Simulation summary

| formula | method | remark | 100 K thermal conductivity by the Allen-Feldman (AF) method [W/(m·K)] | 150 K thermal conductivity by the Allen-Feldman (AF) method [W/(m·K)] | 200 K thermal conductivity by the Allen-Feldman (AF) method [W/(m·K)] | 250 K thermal conductivity by the Allen-Feldman (AF) method [W/(m·K)] | 400 K thermal conductivity by the Allen-Feldman (AF) method [W/(m·K)] | 500 K thermal conductivity by the Allen-Feldman (AF) method [W/(m·K)] |
|---|---|---|---|---|---|---|---|---|
| glassy Te<sub>56</sub>Si<sub>21</sub>Ag<sub>15</sub>Se<sub>8</sub> | r2SCAN+rVV10 | a learned potential made the glass; this method failed its lab check; its conductivities tend to be low | 0.135 | 0.140 | 0.143 | 0.144 | 0.145 | 0.146 |